| formula | symmetry | case | functional | remark | result |
|---|---|---|---|---|---|
| ferroelectric orthorhombic hafnium oxide | - | Al–F complex (AlHf–FO) | PBE0 | - | transition level above valence band (+1/0) 1.04 eV; transition level above valence band (0/-2) 5.97 eV |
| wurtz-stannite MgCu2SiS4 | - | substitutional Al impurity at the Si site (AlSi) | r²SCAN with HSE06 band edges | - | transition level above valence band (0/-1) 0.21 eV; transition level below conduction band (0/-1) 2.85 eV |
| tetragonal HfSiO4 (hafnium silicate) | I41/amd | P interstitial (P_i) | r²SCAN with HSE06 band edges | further charges may be stable | transition level above valence band (+5/+3) 2.70 eV; transition level below conduction band (+5/+3) 4.55 eV; transition level above valence band (+3/+1) 3.79 eV; transition level below conduction band (+3/+1) 3.45 eV; transition level above valence band (+1/-1) 4.01 eV; transition level below conduction band (+1/-1) 3.24 eV |
| tetragonal ordered Mg0.5Zn0.5S | P-4m2 | S self-interstitial (S_i) | r²SCAN with HSE06 band edges | - | transition level above valence band (+1/0) 0.49 eV; transition level below conduction band (+1/0) 3.32 eV; transition level above valence band (0/-2) 3.32 eV; transition level below conduction band (0/-2) 0.49 eV |